Calculated properties

Calculations on an In atom (bonded to 6 O; 3.86 Å from the defect) at interstitial H (charge -1; as a hydroxyl; nearest metals Ga at 2.4 Å, In at 2.5 Å, Zn at 2.6 Å, In at 2.6 Å and Ga at 3.5 Å) in amorphous InGaZnO4 (cooled at 3 K/ps) with r2SCAN meta-GGA (remark: not checked against measurements; a learned potential made the glass; metals trap two of the electrons, and in HSE06 such forms are almost never as stable as charge +1; includes a lasting rearrangement of the glass; without the cell's charged background, about 0.2 eV higher per unit of positive charge; with the core hole its sign may differ) yield an initial-state contribution to the In 1s binding energy shift from the average over In atoms in the defect-free film of 0.21 eV and an initial-state contribution to the In 1s binding energy shift, referenced to the same atom with no defect present of 0.11 eV.